compound  symmetry  functional  result
YMgCu4  F-43m  r2SCAN  density ρ 6.62 g/cm3; formation energy ΔE_cp relative to the most competing phases -33 meV/atom; cohesive energy 3.79 eV atom⁻¹; electronic density of states at the Fermi level N(E_F) 0.39 per eV per atom
WRuIr2Pt  Cm  r2SCAN  density ρ 19.82 g/cm3; formation energy ΔE_cp relative to the most competing phases 28 meV/atom; cohesive energy 7.11 eV atom⁻¹; electronic density of states at the Fermi level N(E_F) 0.60 per eV per atom
VMnB  Cmcm  r2SCAN  density ρ 6.14 g/cm3; formation energy ΔE_cp relative to the most competing phases 81 meV/atom; cohesive energy 5.23 eV atom⁻¹; electronic density of states at the Fermi level N(E_F) 0.55 per eV per atom
Ge2S4F  C222_1  r2SCAN+rVV10  density ρ 3.14 g/cm3; formation energy ΔE_cp relative to the most competing phases 16 meV/atom; cohesive energy 3.79 eV atom⁻¹
Ga2TeSe  R3m  r2SCAN+rVV10  density ρ 5.23 g/cm3; formation energy ΔE_cp relative to the most competing phases 33 meV/atom; cohesive energy 3.33 eV atom⁻¹
BaV3NS4  Cm  r2SCAN  density ρ 4.15 g/cm3; formation energy ΔE_cp relative to the most competing phases 204 meV/atom; cohesive energy 4.98 eV atom⁻¹; electronic density of states at the Fermi level N(E_F) 0.13 per eV per atom
Sr4NiO5  Pmmm  r2SCAN+U  density ρ 5.27 g/cm3; formation energy ΔE_cp relative to the most competing phases 52 meV/atom
Cu7V2O6  P-3  r2SCAN+U  density ρ 6.73 g/cm3; electronic density of states at the Fermi level N(E_F) 0.156 per eV per atom